DFT results

According to VASP (PBEsol, Makov-Payne), AlGaN of 30% aluminum composition grown at 1200 °C and Δμ(N) = −1 eV with 10^19 silicon atoms per cm³ has a log₁₀ of the free-electron density ne in cm⁻³ of 19.00, a log₁₀(([V_cat]_free + [V_cat]_bound)/cm⁻³) of 8.362 and a donor supersaturation of -0.755 eV.